baddeleyite-type hafnium oxide, C–H defect pair (C_O–H_i), O site in a shell of 3 Hf, mean radius 2.08 Å, charge states +3 and +2 with net moments of 0 μB and 1 μB respectively, the +3 state being metastable / DD-r2SCAN + one-dimensional multiphonon theory with HSE06 coupling (remark: it has rearranged away from the named sites; one charge is never the lowest (negative U); the carrier changes its orbital on the way; one vibration describes it poorly; from an extrapolated curve; near or past the s-wave limit, so it only shows fast capture; such values missed their lab check badly, and real capture can be far faster) / direct multiphonon capture cross-section at 300 K (electron capture at charge +3) 2e-13 cm²
4H-SiC (P63mc), F on C's site, on the quasi-cubic site of C, net spin 1 μB at charge +2 and 0 μB at charge +1 / HSE06 + one-dimensional multiphonon theory (remark: one charge is never the lowest (negative U); such values missed their lab check badly, and real capture can be far faster) / direct multiphonon capture cross-section at 300 K (hole capture at charge +1) 8.7e-18 cm² / direct multiphonon capture cross-section at 150 K (hole capture at charge +1) 1.8e-18 cm² / direct multiphonon capture cross-section at 450 K (hole capture at charge +1) 1.6e-17 cm² / direct multiphonon capture coefficient at 300 K (hole capture at charge +1) 8e-11 cm³/s / activation energy of the capture cross-section near 300 K (hole capture at charge +1) 0.05 eV